Computed values

| Crystal | Symmetry | Theory | Result |
|---|---|---|---|
| Mn2OF5 | P1 | r2SCAN+U | calculated minimum direct band gap 0.96 eV |
| SiSBr<sub>2</sub> | P2<sub>1</sub>/c, No. 14 | HSE06 | calculated minimum direct band gap 5.08 eV |
| BaCu2ThTe4 | Cm | HSEsol | calculated minimum direct band gap 1.29 eV; crystallographic density D<sub>x</sub> 6.64 g cm⁻³; decomposition energy (negative if stable) 8 meV atom⁻¹ |
| Au<sub>2</sub>CsAs | I4<sub>1</sub>/amd, No. 141 | HSE06 | calculated minimum direct band gap 1.89 eV |